Simulation summary

Q: What does r2SCAN+D3(BJ)-ATM+SOC give for monoclinic Cs5HBr3F (space group Cm) (remark: doubtful: it includes the strain energy of another functional's geometry)?
A: The mixing enthalpy with respect to C2/m Cs5HF4 and C2/m Cs5HBr4 is 26.91 meV/atom.

Task: estimate the r2SCAN-L result for monoclinic Cs5HBr2F2 (space group C2/m) (remark: doubtful: the cell and its end members may not have kept one structure).
Answer: mixing enthalpy with respect to C2/m Cs5HF4 and C2/m Cs5HBr4 39.22 meV/atom